{"compound": "BaMgIn", "space_group": "C2/m", "method": "r²SCAN", "resistivity times mean free path along worst axis [×10⁻¹⁶ Ω m²]": 35.9}